Compound, Case, Functional, Remark, Result
a-GaZnO (Ga:Zn = 2:1), "Zn atom (bonded to 4 O at 1.93 to 2.11 Å), defect-free, quenched sample 3", r²SCAN, such values missed their lab check; a learned potential made the glass, quadrupole coupling C_Q of ⁶⁷Zn 49.4 MHz; field-gradient asymmetry η 0.33
amorphous Ga-Zn oxide (Ga:Zn = 1:2), "Zn atom (bonded to 4 O; 3.72 Å from the defect) at interstitial H (charge -1; as H on metal; nearest metals Zn at 1.7 Å, Zn at 1.7 Å, Zn at 2.6 Å, Ga at 2.7 Å and Zn at 2.7 Å)", LAK on r²SCAN geometries, such values missed their lab check; a learned potential made the glass; usually not the lowest form at this charge, quadrupole coupling C_Q of ⁶⁷Zn 18.4 MHz
amorphous In-Zn oxide (In:Zn = 1:3), "Zn atom (bonded to 4 O at 1.96 to 2.08 Å) (the higher in coupling of 2 such), defect-free, quenched sample 5", HSE06 on r²SCAN geometries, such values missed their lab check; a learned potential made the glass, quadrupole coupling C_Q of ⁶⁷Zn 21.5 MHz
a-GaZnO (Ga:Zn = 1:5), "Zn atom (bonded to 4 O; to 5 O without the defect; 3.01 Å from the defect) at an O vacancy (charge 0; the missing O was bonded to 4 Zn; nearest metals Zn at 1.5 Å, Zn at 1.7 Å, Zn at 2.4 Å, Zn at 2.9 Å and Zn at 3.0 Å)", r²SCAN, such values missed their lab check; a learned potential made the glass; includes a lasting rearrangement of the glass, quadrupole coupling C_Q of ⁶⁷Zn -10.4 MHz; field-gradient asymmetry η 0.72
"amorphous mixed oxide of indium, gallium and zinc in the atomic proportions 1:3:6", "Zn atom (bonded to 4 O at 1.94 to 2.09 Å), defect-free, quenched sample 6", HSE06 on r²SCAN geometries, such values missed their lab check; a learned potential made the glass, quadrupole coupling C_Q of ⁶⁷Zn 21.6 MHz
a-InZnO (In:Zn = 1:2), "Zn atom (neighbours O at 1.83, 1.88 and 1.99 Å; nearest metal Zn at 2.88 Å; 2.19 Å from the defect) at an O vacancy (charge +2; the missing O was bonded to 2 In and 1 Zn; nearest metals In at 2.1 Å, Zn at 2.2 Å, In at 2.3 Å, Zn at 2.6 Å and Zn at 3.2 Å)", r²SCAN, such values missed their lab check; a learned potential made the glass, quadrupole coupling C_Q of ⁶⁷Zn 50.0 MHz; field-gradient asymmetry η 0.64
a-InZnO (In:Zn = 1:5), "Zn atom (bonded to 4 O and 1 H; to 4 O without the defect; 2.05 Å from the defect) at interstitial H (charge -1; as H on metal; nearest metals Zn at 1.6 Å, Zn at 1.9 Å, Zn at 2.1 Å, Zn at 3.0 Å and Zn at 3.1 Å)", HSE06 on r²SCAN geometries, such values missed their lab check; a learned potential made the glass; usually not the lowest form at this charge, quadrupole coupling C_Q of ⁶⁷Zn -13.8 MHz
a-GaZnO (Ga:Zn = 1:1), "Zn atom (bonded to 4 O; 3.74 Å from the defect) at an O vacancy (charge 0; the missing O was bonded to 1 Ga and 3 Zn; nearest metals Zn at 1.5 Å, Zn at 1.6 Å, Zn at 1.9 Å, Ga at 1.9 Å and Zn at 3.7 Å)", HSE06 on r²SCAN geometries, such values missed their lab check; a learned potential made the glass, quadrupole coupling C_Q of ⁶⁷Zn 32.0 MHz
amorphous In-Zn oxide (In:Zn = 2:1), "Zn atom (bonded to 4 O at 1.98 to 2.14 Å), defect-free, quenched sample 4", r²SCAN, "such values missed their lab check; a learned potential made the glass; the sign means little, as η is near 1", quadrupole coupling C_Q of ⁶⁷Zn 18.3 MHz; field-gradient asymmetry η 0.96
"amorphous mixed oxide of indium, gallium and zinc in the atomic proportions 2:1:1", "Zn atom (bonded to 3 O; to 4 O without the defect; 3.50 Å from the defect) at an O vacancy with one H 2.1 Å away (charge -1; as H on metal; the missing O was bonded to 2 In and 1 Ga; the metals nearest to the vacant site are Ga at 1.5 Å, In at 1.7 Å, In at 2.3 Å, Ga at 3.8 Å and In at 3.9 Å)", r²SCAN, "such values missed their lab check; a learned potential made the glass; metals trap two of the electrons, and in HSE06 such forms are almost never as stable as charge +1", quadrupole coupling C_Q of ⁶⁷Zn 48.2 MHz; field-gradient asymmetry η 0.74
"amorphous mixed oxide of indium, gallium and zinc in the atomic proportions 2:1:3", "Zn atom (with a share of the trapped electrons; neighbours O at 2.01, 2.05 and 2.09 Å; nearest metal In at 2.77 Å; 3.52 Å from the defect) at interstitial H (charge -1; as a hydroxyl; nearest metals Zn at 2.5 Å, In at 2.5 Å, Zn at 2.5 Å, Zn at 2.6 Å and In at 2.7 Å)", HSE06 on r²SCAN geometries, "such values missed their lab check; a learned potential made the glass; it may ionize in a larger cell; metals trap two of the electrons, and in HSE06 such forms are almost never as stable as charge +1", quadrupole coupling C_Q of ⁶⁷Zn 9.4 MHz; field-gradient asymmetry η 0.66
a-InZnO (In:Zn = 1:1), "Zn atom (bonded to 4 O; 3.33 Å from the defect) at an O vacancy holding two H (charge +2; as one H on metal and a hydroxyl; the missing O was bonded to 3 In and 1 Zn; nearest metals Zn at 1.8 Å, In at 2.2 Å, In at 2.3 Å, In at 2.8 Å and In at 3.0 Å)", HSE06 on r²SCAN geometries, "such values missed their lab check; a learned potential made the glass; the sign means little, as η is near 1", quadrupole coupling C_Q of ⁶⁷Zn -17.8 MHz
"amorphous mixed oxide of indium, gallium and zinc in the atomic proportions 1:3:2", "Zn atom (bonded to 4 O; 3.38 Å from the defect) at interstitial H (charge +1; as a hydroxyl; nearest metals Ga at 2.3 Å, Ga at 2.4 Å, Zn at 2.5 Å, Zn at 2.9 Å and Ga at 3.1 Å)", LAK on r²SCAN geometries, such values missed their lab check; a learned potential made the glass; includes a lasting rearrangement of the glass, quadrupole coupling C_Q of ⁶⁷Zn -18.4 MHz
"amorphous mixed oxide of indium, gallium and zinc in the atomic proportions 3:1:1", "Zn atom (bonded to 5 O; 2.70 Å from the defect) at an O vacancy holding one H (charge +1; as H on metal; the missing O was bonded to 2 In, 1 Ga and 1 Zn; nearest metals Ga at 1.7 Å, In at 2.2 Å, In at 2.3 Å, Zn at 2.7 Å and Ga at 3.2 Å)", LAK on r²SCAN geometries, such values missed their lab check; a learned potential made the glass; includes a lasting rearrangement of the glass, quadrupole coupling C_Q of ⁶⁷Zn -26.1 MHz
amorphous In-Ga-Zn oxide (In:Ga:Zn = 2:3:1), "Zn atom (bonded to 4 O; to 5 O without the defect; 2.67 Å from the defect) at an O vacancy (charge +2; the missing O was bonded to 2 In, 1 Ga and 1 Zn; nearest metals In at 2.3 Å, In at 2.6 Å, Zn at 2.7 Å, Ga at 2.7 Å and In at 3.4 Å)", r²SCAN, such values missed their lab check; a learned potential made the glass, quadrupole coupling C_Q of ⁶⁷Zn -26.2 MHz; field-gradient asymmetry η 0.15
amorphous In-Ga-Zn oxide (In:Ga:Zn = 1:1:2), "Zn atom (bonded to 4 O; 3.99 Å from the defect) (the higher in coupling of 2 such) at interstitial H (charge -1; as H on metal; nearest metals Ga at 1.6 Å, In at 2.2 Å, Zn at 2.6 Å, Zn at 2.7 Å and Ga at 3.6 Å)", HSE06 on r²SCAN geometries, "such values missed their lab check; a learned potential made the glass; usually not the lowest form at this charge; includes a lasting rearrangement of the glass; the sign means little, as η is near 1", quadrupole coupling C_Q of ⁶⁷Zn -16.2 MHz
a-InZnO (In:Zn = 5:1), "Zn atom (bonded to 5 O; 3.00 Å from the defect) at an O vacancy (charge +2; the missing O was bonded to 2 In and 1 Zn; nearest metals Zn at 2.3 Å, In at 2.3 Å, In at 2.5 Å, Zn at 3.0 Å and Zn at 3.1 Å)", r²SCAN, such values missed their lab check; a learned potential made the glass, quadrupole coupling C_Q of ⁶⁷Zn -17.5 MHz; field-gradient asymmetry η 0.50
amorphous Ga-Zn oxide (Ga:Zn = 5:1), "Zn atom (bonded to 4 O; 3.50 Å from the defect) at interstitial H (charge -1; as a hydroxyl; nearest metals Ga at 2.3 Å, Ga at 2.3 Å, Zn at 3.0 Å, Ga at 3.0 Å and Ga at 3.1 Å)", r²SCAN, such values missed their lab check; a learned potential made the glass; the structure isn't a minimum in HSE06; metals trap two of the electrons, quadrupole coupling C_Q of ⁶⁷Zn 39.4 MHz; field-gradient asymmetry η 0.42
amorphous InGaZnO4 quenched at 270 K/ps, "Zn atom (bonded to 4 O and 1 H; to 5 O without the defect; 1.79 Å from the defect) at an O vacancy with one H 2.3 Å away (charge -1; as H on metal; the missing O was bonded to 2 In and 2 Zn; the metals nearest to the vacant site are Zn at 1.6 Å, In at 1.8 Å, Zn at 1.9 Å, In at 2.3 Å and Ga at 3.4 Å)", r²SCAN, "such values missed their lab check; a learned potential made the glass; it may ionize in a larger cell; metals trap two of the electrons, and in HSE06 such forms are almost never as stable as charge +1", quadrupole coupling C_Q of ⁶⁷Zn -7.8 MHz; field-gradient asymmetry η 0.83
"amorphous mixed oxide of indium, gallium and zinc in the atomic proportions 5:1:6", "Zn atom (bonded to 5 O at 1.95 to 2.38 Å), defect-free, quenched sample 7", HSE06 on r²SCAN geometries, such values missed their lab check; a learned potential made the glass, quadrupole coupling C_Q of ⁶⁷Zn -15.4 MHz